## melt-quenched amorphous InGaZnO<sub>4</sub> (quench rate 3 K/ps), O atom (of a hydroxyl; neighbours Ga at 1.87 Å (which has 4 O), Zn at 2.00 Å (4 O); H at 0.989 Å; 0.99 Å from the defect) at interstitial H (charge +1; as a hydroxyl; nearest metals Ga at 2.3 Å, Zn at 2.4 Å, Zn at 2.5 Å, Ga at 2.6 Å and Zn at 3.2 Å)
LAK ΔSCF on r2SCAN geometries results
remark: a learned potential made the glass; without the cell's charged background, about 0.2 eV higher per unit of positive charge
core-level O 1s binding-energy shift (relative to its element's mean in the defect-free film): 1.64 eV

## gas-phase reaction [AlCl2Br]2 → 2 AlCl2Br
ωB97M(2)//PBE0-D3(BJ) results
dissociation enthalpy at 298 K: 124.6 kJ/mol

## bare Ru(0001), Hf(NO3)4 adsorbed on a full inhibitor layer of aniline (bound by aniline → C6H6N* + ½ H2; 1.9 per nm²), 1.57 nm² cell
rev-vdW-DF2//r2SCAN+rVV10 results
remark: not checked against measurements
molecular adsorption energy (negative if bound): -2.97 eV

## cubic Mo (Im-3m), suspended (111)-oriented film, 0.91 nm in thickness,, 10-layer slab
r2SCAN meta-GGA results
remark: this method missed its lab check on elements' work functions
work function: 3.92 eV

## pristine (001) facet of monoclinic-phase WO<sub>3</sub>, ordered monolayer of the thiol C12H23F3S (R-SH → RS* + H*, R = 12,12,12-trifluorododecyl, H* on a surface anion), grafting density 1.84 molecules/nm², 1 per simulation cell
optB88-vdW on rev-vdW-DF2 geometries results
remark: this kind of calculation missed its lab check; such changes were mostly too negative; protons moved, so the layer isn't quite the equation's product
change in work function on coating (the step in the vacuum level, with no band bending): -1.07 eV

## TaN(001)/m-HfO<sub>2</sub>(001)/TaN(001) MIM structure, N atom (bonded to 4 Ta at 2.06 to 2.20 Å; in the electrode's outer plane) in a stack
r2SCAN ΔSCF results
remark: atoms' shifts narrowly missed their lab check; one small model of the interface; the stack has a lower, rebuilt form
core-level N 1s binding energy (from the Fermi level, calibrated to one measured line): 397.11 eV
core-level N 1s binding-energy shift (relative to the mean line inside the electrode): -0.59 eV

## gas-phase reaction CHCCHCCHCHO → CHCCCCHCHO + H
ωB97M-V//PBE0-D3(BJ) results
remark: not checked against measurements
reaction enthalpy at 298 K: 341.8 kJ/mol

## tetragonal CaNi<sub>2</sub>Ge<sub>2</sub> (I4/mmm)
LAK results
remark: not checked against measurements
ballistic conductance per area (across the (001) plane): 0.632 ×10¹⁵ S/m²
ballistic conductance per area (across the (100) plane): 0.800 ×10¹⁵ S/m²
ballistic conductance per area (across the (110) plane): 0.773 ×10¹⁵ S/m²
ballistic conductance per area (across the (101) plane): 0.802 ×10¹⁵ S/m²
ballistic conductance per area (across the (111) plane): 0.784 ×10¹⁵ S/m²
ballistic conductance per area (mean over all planes): 0.767 ×10¹⁵ S/m²

## cubic InP (F-43m), Sb<sub>In</sub>, q = +1, 1 unpaired spin, defect density 1e20 cm⁻³, without phonon-carrier scattering
r2SCAN + T-matrix and Boltzmann transport results
remark: this method missed its lab check on dopants that give free carriers; the defect's scattering is probably a little low; leaves out scattering by the defect's spin or reorientation
mean phonon-defect scattering rate from the force-constant change alone (0.5 THz): 0.42 ns⁻¹
mean phonon-defect scattering rate from the force-constant change alone (1 THz): 15 ns⁻¹
mean phonon-defect scattering rate from the force-constant change alone (1.5 THz): 120 ns⁻¹
mean phonon-defect scattering rate from the force-constant change alone (2 THz): 42 ns⁻¹
mean phonon-defect scattering rate from the force-constant change alone (3 THz): 17 ns⁻¹

## dissociation of adsorbed CH<sub>2</sub>CN into adsorbed CHCN and H on W(110)
rev-vdW-DF2 results
remark: this method missed its lab check
activation barrier from the adsorbed reactant: 0.78 eV

## 1,3-dimethylimidazol-2-ylidene adsorbed on amorphous SiO2 with 4.1 Si-CH3 per nm², adsorbed without dissociation, 0.69/nm²
r2SCAN+rVV10 results
remark: one small patch, and a learned potential made the glass
deformation energy of the surface: 2.18 eV
deformation energy of the adsorbate: 0.14 eV
interaction energy of the deformed adsorbate and surface: -3.36 eV
nonlocal dispersion term of the adsorption energy: -0.54 eV

## trigonal La<sub>2</sub>O<sub>3</sub> (P-3m1), A-type structure, in shear on (11-20) along [0001], other stresses relaxed
r2SCAN meta-GGA results
remark: the indices depend on the axes' setting, which may be turned 180° about c from the usual one
distance between the La-O neighbours that the load stretches most (at 0% shear strain): 2.726 Å
distance between the La-O neighbours that the load stretches most (at 1.4% shear strain): 2.764 Å
distance between the La-O neighbours that the load stretches most (at 3.5% shear strain): 2.823 Å
distance between the La-O neighbours that the load stretches most (at 7% shear strain): 2.931 Å
distance between the La-O neighbours that the load stretches most (at 10.5% shear strain): 3.054 Å
distance between the La-O neighbours that the load stretches most (at 14% shear strain): 3.189 Å

## D023 Al3Zr(114) / 7.7 F atoms per nm² / D023 Al3Zr(114) junction, bottom-up layer sequence, 0° between close-packed rows, leads aligned with one another
DFT (PBEsol) results
remark: the same calculation in r2SCAN missed its lab check; an idealized interface; the parted faces rebuild
work of separation (at the weakest cut): 1.60 J/m²

## beta-Ga2O3 (C2/m), Mn on Ga's site, on the Ga site with 6 O neighbours at a mean 2.00 Å, net spin 3 μB at charge +1 and 4 μB at charge 0
HSE06 hybrid DFT results
remark: the host also self-traps holes; such values missed their lab check
emission width at 0 K (hole capture at charge 0): 0.56 eV

## adsorbed CH<sub>3</sub>CCH on the Si-terminated (011) surface of MnP-type RhSi (axis convention b < a < c)
optB88-vdW//rev-vdW-DF2 results
remark: the same calculation in rev-vdW-DF2 missed its lab check on binding energies
harmonic free energy of adsorption at 10 Pa (200 °C): -0.69 eV
harmonic free energy of adsorption at 10 Pa (300 °C): -0.42 eV
harmonic free energy of adsorption at 10 Pa (400 °C): -0.15 eV

## zincblende GaP, H<sub>i</sub>, q = +1, no scattering by free electrons or holes
r2SCAN + T-matrix and Boltzmann transport results
remark: this method missed its lab check on dopants that give free carriers; the defect's scattering is probably a little low; rough, as an atom is too loosely held to be harmonic
threshold defect concentration (lowering the lattice thermal conductivity at 300 K by 10%): 1.1e+18 cm⁻³
threshold defect concentration (lowering the lattice thermal conductivity at 300 K by 50%): 3e+19 cm⁻³

## an isolated pair of neutral Mg and Ru atoms, lowest electronic state found
scalar-relativistic r2SCAN results
energy of the next electron configuration found above the lowest (2.4 Å apart): 0.23 eV

## OH-terminated amorphous Al<sub>2</sub>O<sub>3</sub> (7.2 OH nm⁻²), reaction RuCpEt(CO)2 → Ru(C5H5)Et(CO)* + CO (RuCpEt(CO)2 = dicarbonyl(cyclopentadienyl)(ethyl)ruthenium), surface cell area 1.11 nm²
r2SCAN+rVV10 results
remark: one patch of a glass that a learned potential made; the slab has a lower form
length of the new Ru-O bond in the product: 2.19 Å

## wurtzite GaN with Zn on 16.7% of the cation sites and Si on 16.7% of the cation sites, (0001) film at +2% biaxial strain, one quasi-random Ga32Zn8Si8N48 cell, single domain
r2SCAN meta-GGA results
remark: not checked against measurements
piezoelectric constant e33: 0.94 C/m²
piezoelectric constant e31: -0.17 C/m²
piezoelectric constant e15: -0.15 C/m²
piezoelectric constant e31,f of a clamped film: -0.41 C/m²

## gaseous HfF, name: hafnium monofluoride
CCSD(T)//ωB97X-D3(BJ) results
remark: not checked against measurements
vertical ionization energy: 7.30 eV
adiabatic ionization energy: 7.22 eV
vertical electron affinity: 0.11 eV

## gas-phase dissociative ionization e⁻ + Al(C5Me5)Me2 → Al(C5Me5)Me + CH3⁺ + 2 e⁻
r2SCAN-D4//ωB97X-D3(BJ) results
remark: not checked against measurements
thermochemical threshold energy at 0 K: 13.15 eV

## H<sub>3</sub>O⁺-promoted hydrolysis of the Si–N bond of the Si3N4 model cluster Si(NH<sub>2</sub>)(OH)<sub>2</sub>-N(SiH<sub>3</sub>)<sub>2</sub> in water, 1 M etchant, 3 more waters treated explicitly, associative channel
ωB97M-V/C-PCM//B3LYP-D4 results
remark: this method missed its lab check
Gibbs energy of the fourth transition state relative to the separated reactants (Si-N breaks, 25 °C): -9.4 kJ/mol
Gibbs energy of the product complex relative to the separated reactants (25 °C): -27.2 kJ/mol

## 4H-SiC (P63mc) with As on 2.78% of the C sites (1.3×10²¹ cm⁻³), periodic array of neutral dopants, site beside 4 Si (hexagonal), at the undoped r2SCAN lattice, site symmetry 3m, no spin-orbit coupling
LAK on r2SCAN geometries results
remark: not checked against measurements; another form is close in energy, and other methods may prefer it
Fermi level above the conduction band edge: 0.311 eV

## SiCl<sub>2</sub> on the Co/Si-terminated (110) surface of CoSi<sub>2</sub>
r2SCAN+rVV10//rev-vdW-DF2 results
remark: the same calculation in rev-vdW-DF2 missed its lab check
adsorption energy (negative if bound): -2.61 eV
formation energy (against HCl(g), SiH4(g) and H2(g)): -2.52 eV